Simulation summary

Task: estimate the r2SCAN+rVV10 result for the removal of one surface atom as CF(g) on diamond(111), with one H on each top C atom, after replacing 1.1 H per nm² by F (periodic surface cell, 0.88 nm² in area) (remark: not checked against measurements; an upper bound).
Answer: energy required for removal at the least strongly held site found, any ligands being taken from the surface 9.94 eV

Task: estimate the rev-vdW-DF2//r2SCAN+rVV10 result for the removal of one surface atom as Ag(g) on initially bare Ag(111), after adsorbing 10.4 N per nm² (0.86 nm² cell) (remark: not checked against measurements; a rebuilt layer, which a real surface needn't reach; an upper bound).
Answer: energy required for removal at the least strongly held site found, any ligands being taken from the surface 3.55 eV

Q: What does r2SCAN+rVV10 give for the removal of one surface atom as AlF3(g) on F adsorbed on clean NiAl(110), coverage 17.3 nm⁻² (periodic surface cell, 0.92 nm² in area) (remark: not checked against measurements; a rebuilt layer, which a real surface needn't reach; an upper bound)?
A: The energy required for removal at the least strongly held site found, any ligands being taken from the surface is 3.45 eV.

Task: estimate the rev-vdW-DF2//r2SCAN+rVV10 result for the removal of one surface atom as WOF4(g) on W(110) precovered with 0.5 ML O in threefold hollow sites (2×1), with 7.1 F/nm² then adsorbed (periodic surface cell, 1.13 nm² in area) (remark: not checked against measurements; a rebuilt layer, which a real surface needn't reach; an upper bound).
Answer: energy required for removal at the least strongly held site found, any ligands being taken from the surface 4.31 eV

Task: estimate the r2SCAN+rVV10 result for the removal of one surface atom as SiF4(g) on F-adsorbed Si(111) (θ = 10.4 F/nm², clean starting surface: 2×2 with adatoms and rest atoms) (periodic surface cell, 1.53 nm² in area) (remark: not checked against measurements; a rebuilt layer, which a real surface needn't reach; an upper bound).
Answer: energy required for removal at the least strongly held site found, any ligands being taken from the surface 1.93 eV

Task: estimate the HSE06//r2SCAN+rVV10 result for the removal of one surface atom as SiCl4(g) on a-Si2N2O with NH2, OH and NH at 1.7, 3.4 and 3.4 per nm² respectively, after adsorption of 3.4 HCl per nm² (periodic surface cell, 1.18 nm² in area) (remark: not checked against measurements; a rebuilt layer, which a real surface needn't reach; an upper bound; one patch of a glass that a learned potential made; the starting surface has a lower form).
Answer: energy required for removal at the least strongly held site found, any ligands being taken from the surface 5.47 eV

Task: estimate the RPBE//r2SCAN+rVV10 result for the removal of one surface atom as NF3(g) on initially bare ZrN(100), after replacing 9.5 N per nm² by 3 F each (periodic surface cell, 0.84 nm² in area) (remark: not checked against measurements; a rebuilt layer, which a real surface needn't reach; an upper bound; its electronic state is in doubt).
Answer: energy required for removal at the least strongly held site found, any ligands being taken from the surface 15.01 eV

Q: What does HSE06//r2SCAN+rVV10 give for the removal of one surface atom as TiF4(g) on initially bare anatase TiO2(001), after replacing 10.9 O per nm² by 2 F each (1.28 nm² cell) (remark: not checked against measurements; a rebuilt layer, which a real surface needn't reach; an upper bound; the starting surface has a lower form)?
A: The energy required for removal at the least strongly held site found, any ligands being taken from the surface is 0.60 eV.

Q: What does rev-vdW-DF2//r2SCAN+rVV10 give for the removal of one surface atom as InBr3(g) on initially bare InP(110), after adsorbing 4.1 Br per nm² (1.47 nm² cell) (remark: not checked against measurements; a rebuilt layer, which a real surface needn't reach; an upper bound)?
A: The energy required for removal at the least strongly held site found, any ligands being taken from the surface is 3.23 eV.

Task: estimate the HSE06//r2SCAN+rVV10 result for the removal of one surface atom as LaF3(g) on rearranged form of fluorinated hexagonal La2O3(0001), with F, after adsorbing 0.8 HF per nm² (1.20 nm² cell) (remark: not checked against measurements; a rebuilt layer, which a real surface needn't reach; an upper bound).
Answer: energy required for removal at the least strongly held site found, any ligands being taken from the surface 5.36 eV

Q: What does rev-vdW-DF2//r2SCAN+rVV10 give for the removal of one surface atom as Ta(g) on O-covered cubic TaN(100) at a coverage of 15.6 O atoms/nm², starting from the clean surface (periodic surface cell, 0.77 nm² in area) (remark: not checked against measurements; a rebuilt layer, which a real surface needn't reach; an upper bound; r2SCAN+rVV10's magnetism here may be an artefact; the slab may be too thin; the starting surface has a lower form)?
A: The energy required for removal at the least strongly held site found, any ligands being taken from the surface is 14.20 eV.

Task: estimate the RPBE//r2SCAN+rVV10 result for the removal of one surface atom as GeCl(g) on Ge(110), with one H on each top Ge atom, after adsorbing 0.7 HCl per nm² (1.36 nm² cell) (remark: not checked against measurements; a rebuilt layer, which a real surface needn't reach; an upper bound).
Answer: energy required for removal at the least strongly held site found, any ligands being taken from the surface 3.13 eV

Q: What does HSE06//r2SCAN+rVV10 give for the removal of one surface atom as H2O(g) on fluorinated MgO(111) with 13.1 bridging F per nm² and 2.2 adsorbed HF per nm² (periodic surface cell, 0.92 nm² in area) (remark: not checked against measurements; an upper bound)?
A: The energy required for removal at the least strongly held site found, any ligands being taken from the surface is 3.19 eV.

Task: estimate the RPBE//r2SCAN+rVV10 result for the removal of one surface atom as YBr3(g) on initially bare bixbyite Y2O3(111), after replacing 6.2 O per nm² by 2 Br each (1.94 nm² cell) (remark: not checked against measurements; a rebuilt layer, which a real surface needn't reach; an upper bound).
Answer: energy required for removal at the least strongly held site found, any ligands being taken from the surface 1.08 eV

Q: What does rev-vdW-DF2//r2SCAN+rVV10 give for the removal of one surface atom as GaF3(g) on GaN(10-10):NH2,H (one NH2 per top Ga, one H per top N) with 6.1 NH2 nm⁻² → F (periodic surface cell, 0.99 nm² in area) (remark: not checked against measurements; an upper bound)?
A: The energy required for removal at the least strongly held site found, any ligands being taken from the surface is 6.58 eV.

Q: What does r2SCAN+rVV10 give for the removal of one surface atom as NbO2(g) on Nb(110) + 13.0 O/nm² (adsorbed on the bare surface) (periodic surface cell, 0.92 nm² in area) (remark: not checked against measurements; an upper bound)?
A: The energy required for removal at the least strongly held site found, any ligands being taken from the surface is 8.21 eV.